DFT results

With r²SCAN, we obtain for Nb₅Cu₄Si₄ in #87 a C16 of 3.0 GPa.